crystal  space group  case  observed  functional  result
Li$_{2}$GeWTe$_{6}$  R3, No. 146  -  -  PBEsol  density 6.697 g/cm³; mean distance to the closest neighbouring atom 2.719 angstrom; cell length a 7.227 angstrom; c 17.04 angstrom; avg. NN distance at the Te site (4 neighbors) 2.806 angstrom
lead sulfide  P6$_{3}$/mmc, No. 194  -  PbS (Fm-3m): density = 7.5 g/cm³ (300 K)  PBE  density 6.034 g/cm³; mean distance to the closest neighbouring atom 2.899 angstrom; cell length a 5.021 angstrom; c 6.032 angstrom; avg. NN distance at the Pb site (4 neighbors) 2.928 angstrom
rock-salt strontium sulfide  -  +1% [001] uniaxial strain  unstrained SrS (cubic, Fm-3m): density = 3.7 g/cm³ (288 K)  r2SCAN  density 3.576 g/cm³; mean distance to the closest neighbouring atom 3.017 angstrom; shortest S nearest-neighbour distance 3.017 angstrom; d$_{max}$ from S to its first coordination shell 3.052 angstrom; mean lateral strain ε$_{lat}$ -0.136 %
Al$_{2}$W  Fm-3m, No. 225  -  -  r2SCAN  density 7.056 g/cm³; mean distance to the closest neighbouring atom 2.629 angstrom; cell length a 6.072 angstrom; avg. NN distance at the W site (8 neighbors) 2.629 angstrom
ordered Ti$_{0.75}$Hf$_{1.25}$C  P3m1, No. 156  -  -  PBE  density 10.01 g/cm³; mean distance to the closest neighbouring atom 2.353 angstrom; cell length a 3.184 angstrom; c 20.48 angstrom; average distance from the Hf site to its first coordination shell 2.886 angstrom
TaYIBr$_{7}$  P1, No. 1  -  -  PBE+D3(BJ)  density 4.719 g/cm³; mean distance to the closest neighbouring atom 2.577 angstrom; cell length a 6.681 angstrom; cell parameter along the b axis 6.756 angstrom; c 7.789 angstrom; average distance from the I site to its first coordination shell 2.735 angstrom
ordered K$_{0.5}$Li$_{0.5}$TaO$_{3}$  Cmmm, No. 65  -  -  PBE  density 6.583 g/cm³; mean distance to the closest neighbouring atom 2.144 angstrom; cell length a 7.955 angstrom; cell parameter along the b axis 8.000 angstrom; c 3.995 angstrom; avg. NN distance at the K site (8 neighbors) 2.786 angstrom
ordered Si$_{0.5}$Sn$_{0.5}$  P3m1, No. 156  -  -  r2SCAN  density 4.491 g/cm³; mean distance to the closest neighbouring atom 2.541 angstrom; cell length a 4.234 angstrom; c 13.98 angstrom; avg. NN distance at the Sn site (4 neighbors) 2.632 angstrom